DFT results

According to MACE-MPA-0 (machine-learned potential), 2H-CuGaO2 has a shear modulus (Hill average) of 50.70 GPa, a Young's modulus (Hill average) of 134.7 GPa, an elastic constant C11 of 190.6 GPa, an elastic constant C12 of 69.20 GPa, an elastic constant C13 of 82.58 GPa and an elastic constant C33 of 394.6 GPa. According to PET-OMat-S (machine-learned potential), Sn3Ge2 (P4/mbm, No. 127) has a shear modulus (Hill average) of 11.50 GPa, a Young's modulus (Hill average) of 31.99 GPa, an elastic constant C11 of 58.02 GPa, an elastic constant C12 of 43.11 GPa, an elastic constant C13 of 45.31 GPa and an elastic constant C33 of 58.63 GPa. According to PET-OMAD-S+D3(BJ) (machine-learned potential), Sb2SeTe2 (R3m, No. 160) has a shear modulus (Hill average) of 25.00 GPa, a Young's modulus (Hill average) of 64.39 GPa, an elastic constant C11 of 84.71 GPa, an elastic constant C12 of 28.12 GPa, an elastic constant C13 of 42.69 GPa and an elastic constant C33 of 60.24 GPa. At the PET-MAD-S 1.6 (machine-learned potential) level, Nb2Mo2CAs3 (P3m1, No. 156) shows a shear modulus (Hill average) of 121.7 GPa, a Young's modulus (Hill average) of 299.7 GPa, an elastic constant C11 of 296.5 GPa, an elastic constant C12 of 88.69 GPa, an elastic constant C13 of 137.8 GPa and an elastic constant C33 of 383.8 GPa. At the EAM (force field) level, WTa6 (Fmmm, No. 69) shows a shear modulus (Hill average) of 76.03 GPa, a Young's modulus (Hill average) of 203.1 GPa, a Poisson's ratio (Hill average) of 0.336, a longitudinal speed of sound in a polycrystal of 4.243 km/s, a transverse speed of sound in a polycrystal of 2.110 km/s and an elastic Debye temperature of 270.8 K. At the PET-MAD-S 1.6 (machine-learned potential) level, TiSiO4 (F-43m, No. 216) shows a shear modulus (Hill average) of 25.22 GPa, a Young's modulus (Hill average) of 70.35 GPa, an elastic constant C11 of 132.4 GPa, an elastic constant C12 of 100.8 GPa and an elastic constant C44 of 34.52 GPa. At the SevenNet-0 (machine-learned potential) level, CuAu-type NaBi shows a shear modulus (Hill average) of 7.73 GPa, a Young's modulus (Hill average) of 20.83 GPa, an elastic constant C11 of 54.64 GPa, an elastic constant C12 of 13.92 GPa, an elastic constant C13 of 9.66 GPa and an elastic constant C33 of 34.49 GPa. According to SevenNet-l3i5 (machine-learned potential), TaWGa6 (C2/m) has a shear modulus (Hill average) of 19.29 GPa, a Young's modulus (Hill average) of 55.32 GPa, a Poisson's ratio (Hill average) of 0.434, a longitudinal speed of sound in a polycrystal of 3.971 km/s, a transverse speed of sound in a polycrystal of 1.357 km/s and an elastic Debye temperature of 184.2 K. At the SevenNet-l3i5 (machine-learned potential) level, Sr3ZrRuO7 (I4mm, No. 107) shows a shear modulus (Hill average) of 65.24 GPa, a Young's modulus (Hill average) of 168.4 GPa, an elastic constant C11 of 260.1 GPa, an elastic constant C12 of 62.93 GPa, an elastic constant C13 of 80.24 GPa and an elastic constant C33 of 238.0 GPa. At the PET-OMat-S (machine-learned potential) level, SnSi3C4 (P-43m) shows a shear modulus (Hill average) of 149.2 GPa, a Young's modulus (Hill average) of 350.6 GPa, an elastic constant C11 of 323.1 GPa, an elastic constant C12 of 107.9 GPa, an elastic constant C44 of 185.8 GPa and a Poisson's ratio (Hill average) of 0.175. According to GGA-PBE, InGa2N3 (Imm2) has a shear modulus (Hill average) of 81.37 GPa, a Young's modulus (Hill average) of 207.0 GPa, a Poisson's ratio (Hill average) of 0.272, a Vickers hardness (empirical estimate) of 12.29 GPa and a longitudinal speed of sound in a polycrystal of 6.436 km/s. According to MACE-MPA-0 (machine-learned potential), Pt2CoPdGe2Si2 (Pm) has a shear modulus (Hill average) of 59.93 GPa and a Young's modulus (Hill average) of 159.9 GPa.